Simulation summary

With r2SCAN+rVV10, we obtain for the C13H14Cl2N2Pb (011) surface (No. 11) (outermost layer Cl, subsurface PbH, H, C, CH, H, NCl, C2N and CH) a surface formation energy of 0.2 J m⁻².

With DFT (r2SCAN), we obtain for the (010) surface of La3Ni2Ge4 (C2/m) (ending in La3Ni2Ge4 over La3Ni2Ge4) a surface formation energy of 1.3 J m⁻².